Computed values

When a t-HfO$_{2}$ (101) slab in vacuum (P42/nmc, 5 cation layers) (indices referred to a 3.6 × 3.6 × 5.2 Å cell, 4 O adsorbed as peroxide per 45 Å² surface cell on each side) is calculated with LDA on r2SCAN+rVV10 geometries (remark: not checked against measurements; it may have no barrier to the lower form; only metastable), the surface energy (mean of both faces, relative to the crystal and free O2 at 0 K) is 1.71 J/m² and the magnitude of the difference between its faces' vacuum levels is 0.01 eV.
When a free-standing (100) film of 6 cation layers cut from antipolar orthorhombic (Pbca) Hf0.5Zr0.5O2 (indexed on a 10.0 × 5.2 × 5.1 Å cell, Hf and Zr in alternate planes, with 1 HCl taken up on each face per 27 Å² cell) is calculated with r2SCAN on r2SCAN+rVV10 geometries (remark: not checked against measurements), the surface energy (mean of both faces, relative to the crystal and free HCl at 0 K) is 0.77 J/m², the energy relative to the bulk monoclinic (P21/c) phase and free HCl at 0 K is 253.3 meV per cation and the energy of the crystal that it was cut from relative to the bulk monoclinic (P21/c) phase is 40.9 meV per cation.